compound; functional; remark; result
cubic germanium(110)/tetragonal copper gallium diselenide (110); r2SCAN+rVV10; this method missed its lab check; conduction band discontinuity ΔE_c (positive if higher in Ge) 0.31 eV
film of tetragonal tungsten disilicide (001) on cubic lutetium oxide (100); r2SCAN+rVV10; this method failed a lab check: work of separation; ideal work of separation 1.62 J/m2
I4mm BaSrTi2O6(100) [perovskite (110)] on P-4m2 HgCdTe2(100) [zincblende (110)]; r2SCAN+rVV10 with HSE06 band edges; -; "valence band discontinuity ΔE_v (positive if higher in BaSrTi₂O₆) -2.58 eV; conduction band discontinuity ΔE_c (positive if higher in BaSrTi₂O₆) 0.29 eV"
Hf5Si3 on InGaAs2(001); r2SCAN meta-GGA; -; specific interfacial energy 0.16 J/m2